Computed values

Crystal; Space group; Theory; Lowest optical phonon at the zone centre (negative if imaginary) [cm⁻¹]
Ag2MgSnS3Se; Cm; PET-OMAD-S+D3(BJ) (machine-learned potential); 32.13
Hg3BiClI2; #6; r²SCAN; -30.26